{"formula": "short-circuited TiN(111)/Pca2_1-Hf0.5Zr0.5O2(001)/TiN(111) heterostructure with each electrode terminated by its Ti plane", "case": "8 cation planes thick, ordered alloy, rock-salt TiN strained to fit the film, abrupt single-domain model, polarization counted from cubic fluorite, with 1/2 O removed and 1/2 N added for each outermost cation at its top interface, polarized away from the top interface, at the interface that the polarization points toward", "xc": "r2SCAN+rVV10", "remark": "not checked against measurements; the film became distorted at an interface; the film reconstructed here", "distance from the film's outermost cations to the electrode's first plane [Å]": 2.63, "buckling of the electrode's first plane [Å]": 0.19, "Bader charge of the nearer half of the electrode [e/nm²]": 5.86, "mean Bader charge of the film's outermost O [e]": -1.41, "greatest height of the film's O beyond its outermost cations [Å]": 1.54}